Compound	Method	Remark	Segregation energy from its most stable site in bulk Mo (negative if bound) [eV]
F diffusion along the Σ11 (332)[1-10] symmetric tilt grain boundary in bcc Mo	r²SCAN	this method missed its lab check	-2.44